Crystal & Space group & Case & Theory & V/N [Å3/atom] \\
\hline
Mn$_{2}$FeCo & Amm2 & +1% isotropic strain within the (001) plane & DFT-PBEsol & 10 \\
HfTi$_{2}$PdNi$_{3}$Sb$_{4}$ & Pm & - & MACE-MPA-0 (machine-learned potential) & 19 \\